Calculations on Mg₆SiO₈ [Fm-3m] with DFT-r2SCAN yield a lattice constant a of 8.307 Å. Calculations on a scandium atom occupying a niobium lattice site (ScNb) in lithium niobite [P6₃/mmc] (1/8 substitution) with DFT-r2SCAN yield a lattice constant a of 2.923 Å, a lattice constant c of 10.36 Å, a mean distance from the doped site to its 6 nearest neighbours of 2.151 Å and a change in volume per atom of 0.892 %. With DFT-r2SCAN, we obtain for a tin atom occupying an indium lattice site (SnIn) in Ti₃Cu₄In [P4/mmm] (1/4 substitution) a lattice constant a of 4.229 Å, a lattice constant c of 6.580 Å, a mean distance from the doped site to its 14 nearest neighbours of 2.855 Å and a change in volume per atom of 0.068 %. With DFT-r2SCAN, we obtain for Zr₄CN₃ [P4/mmm] a lattice constant a of 3.265 Å, a lattice constant c of 9.238 Å, a density of 7.062 g/cm³, a mean distance to the nearest neighbour of 2.290 Å and a shortest distance between two atoms of 2.281 Å.